{"formula": "monoclinic SrMoF6", "sg": "C2/m", "xc": "r2SCAN", "remark": "doubtful: it includes the strain energy of another functional's geometry", "energy of formation [eV per atom]": -3.27}
{"formula": "monoclinic CuAuIn3", "sg": "P2/m", "xc": "r2SCAN", "computed band gap [eV]": 0.00}